Calculations on BaLa₂Cr₂TiO₉ in P3̄m1, trigonal with r²SCAN+U yield a density of 6.55 g/cm³ and an energy above competing phases of 34 meV/atom.

With a study of an altermagnet's splitting in HSE06 (with r²SCAN+U+rVV10's k-mesh correction), we obtain for Co₂CrI₆ in Pnnm, orthorhombic a mean altermagnetic splitting in HSE06 of 0.044 eV.

With hybrid DFT (HSE06), we obtain for BaCaTc₂O₆ in R32, rhombohedral a theoretical band gap of 2.73 eV.

With r²SCAN+rVV10, we obtain for Sillén X1 phase BaBiO₂Br a density of 6.71 g/cm³ and a cohesive energy of 4.58 eV/atom.

With hybrid DFT (HSE06), we obtain for NaCuS in P6₃/mmc, hexagonal a theoretical least direct gap of 1.51 eV.

With r²SCAN+U, we obtain for Li2Mn3Fe2O10 in Cm a volume of 9.9 Å³/atom.

With PBE0, we obtain for BeCO₃ in Ama2, orthorhombic a theoretical least direct gap of 8.84 eV, a density of 2.21 g/cm³ and an energy above competing phases of 12 meV/atom.

Calculations on Na₂Ge₃As₂O₁₂ in R3̄, rhombohedral with DFT (r2SCAN) yield a net moment of 0.00 μB/atom.